Simulation summary

Crystal & Space group & Case & measured & Functional & Result \\
\hline
cubic KCu3Ge4Si3S12 & P-43n & - & - & r2SCAN+rVV10 & magnetic moment 0.0 μB/atom \\
tetragonal TlLa2O2 & I4/mmm & - & - & hybrid DFT (HSE06) & theoretical band gap 0.3 eV \\
V4Si4As3Te & P4mm & - & - & DFT (r2SCAN) & density 6.20 g/cm³; cohesive energy 4.39 eV/atom; states at Fermi level 0.28 per eV per atom \\
triclinic CsSe4S5 & P-1 & - & - & r2SCAN+rVV10 & mean surface energy of the equilibrium shape 0.20 J/m²; share of the equilibrium shape on its main form of face 28 %; flatness of the equilibrium shape 1.12; elongation of the equilibrium shape 1.5; formation energy of a 5 nm particle -0.179 eV per atom \\
LaCu9Cd2 & P63/mmc & - & - & DFT (r2SCAN) & theoretical band gap 0.0 eV \\
trigonal MgGe2S2 & P-3m1 & - & - & DFT (r2SCAN) & bulk modulus 68 GPa \\
rhombohedral Bi6MoO12 & R-3 & - & - & DFT (r2SCAN) & volume 15 Å³/atom \\
tetragonal SiTe2 (silicon ditelluride) & I-42d & substitutional Sb impurity at the Te site (Sb_Te) & - & the study of a defect (r2SCAN, along one configuration coordinate) & room-temperature width of the acceptor's emission band 0.28 eV; defect's Huang-Rhys factor 7.2 \\
orthorhombic AcRh & Pnma & - & - & DFT (r2SCAN) & density 10.54 g/cm³; energy above competing phases 73 meV/atom; cohesive energy 5.15 eV/atom; states at Fermi level 0.34 per eV per atom \\
orthorhombic HfVSi & Pnma & - & - & PBEsol, with faces that a learned potential relaxed and DFT didn't & formation energy of a 5 nm particle, from slabs that a learned potential relaxed and DFT didn't -0.428 eV per atom \\
cubic LuN (lutetium(III) nitride) & Fm-3m & - & formation enthalpy = -72.2 kcal/mol (NaCl type) & DFT (r2SCAN) & formation energy -2.1 eV/atom \\
La3Ru4Ge4 & I4/mmm & - & - & DFT (r2SCAN) & density 8.13 g/cm³; energy above competing phases 4 meV/atom; cohesive energy 5.51 eV/atom; states at Fermi level 0.70 per eV per atom \\
monoclinic Sc4NbC4 & C2/m & - & - & DFT (r2SCAN) & density 4.27 g/cm³; energy above competing phases 27 meV/atom; cohesive energy 6.56 eV/atom; states at Fermi level 0.13 per eV per atom \\
orthorhombic RbCuHfS3 & Cmcm & - & - & DFT (r2SCAN) & electronic permittivity by r2SCAN 6.39 \\
β-dicopper selenide & - & - & density = 6.749 g/cm³ (cubic, 303 K); Cu2Se (phase not stated): cohesive energy = 3.34 eV per atom (heats of formation) & DFT (r2SCAN) & density 7.11 g/cm³; energy above competing phases 129 meV/atom; cohesive energy 3.47 eV/atom; states at Fermi level 0.01 per eV per atom \\
triclinic Fe8VO3(PO4)(P2O7)3 & P1 & - & - & r2SCAN+U & density 3.85 g/cm³; energy above competing phases 20 meV/atom \\
tetragonal NaBaAgSiO4 & P-42c & - & - & hybrid DFT (HSE06) & theoretical band gap 3.1 eV \\
Er3Zn4Si4 & C2/m & - & - & DFT-PBEsol & shear modulus 57 GPa; Young's modulus 140 GPa \\
FeOF & P2/m & - & FeOF (rutile, P42/mnm): density = 4.55 g/cm³ (single crystal, X-ray density, X-ray cell) & r2SCAN+U & density 4.60 g/cm³; energy above competing phases 21 meV/atom \\
monoclinic CaHg3O2 & C2/m & - & - & DFT (r2SCAN) & density 9.74 g/cm³; energy above competing phases 55 meV/atom; cohesive energy 2.75 eV/atom \\
orthorhombic SiP & Cmc21 & - & - & r2SCAN+rVV10 & magnetic moment 0.0 μB/atom \\
CsZr4N5 & R-3m & (0001) surface & - & DFT-PBEsol & work function 1.9 eV \\
cubic TlY3F10 & Fm-3m & - & - & DFT (r2SCAN) & mean surface energy of the equilibrium shape 0.42 J/m²; flatness of the equilibrium shape 1; elongation of the equilibrium shape 1; formation energy of a 5 nm particle -4.078 eV per atom \\
Ba3PbO & Imma & - & - & r2SCAN+rVV10 & mean surface energy of the equilibrium shape 0.65 J/m²; share of the equilibrium shape on its main form of face 47 %; flatness of the equilibrium shape 1.02; elongation of the equilibrium shape 1.01; sphericity of the equilibrium shape 0.95; formation energy of a 5 nm particle -1.479 eV per atom \\